Computed values

PBEsol + Boltzmann transport with a constant mean free path predicts that calcium subnitride [R-3m] (structure optimized with r2SCAN) (remark: not checked against measurements; without dispersion, so weakly bound layers or chains may lie too far apart) has a [ρ(B) − ρ(0)]/ρ(0) (orbital, B ⊥ J, mean of three axes, Bλ = 100 T nm) of 0.16 %, a [ρ(B) − ρ(0)]/ρ(0) (orbital, B ⊥ J, mean of three axes, Bλ = 1000 T nm) of 13 %, a longitudinal orbital MR ratio [ρ(B) − ρ(0)]/ρ(0) at Bℓ = 100 T nm, three-axis mean of 0.10 % and a longitudinal orbital MR ratio [ρ(B) − ρ(0)]/ρ(0) at Bℓ = 1000 T nm, three-axis mean of 7.9 %.
r²SCAN + Boltzmann transport with a constant mean free path predicts that HfRh$_3$B [Pm-3m] (structure optimized with r2SCAN) (remark: not checked against measurements; its Fermi surface is small, so slight doping could change this greatly; it has a gap, or nearly one, in some functional, so may be no metal) has a [ρ(B) − ρ(0)]/ρ(0) (orbital, B ⊥ J, mean of three axes, Bλ = 100 T nm) of 4.6 %, a [ρ(B) − ρ(0)]/ρ(0) (orbital, B ⊥ J, mean of three axes, Bλ = 1000 T nm) of 240 %, a longitudinal orbital MR ratio [ρ(B) − ρ(0)]/ρ(0) at Bℓ = 100 T nm, three-axis mean of 0.12 % and a longitudinal orbital MR ratio [ρ(B) − ρ(0)]/ρ(0) at Bℓ = 1000 T nm, three-axis mean of 1.3 %.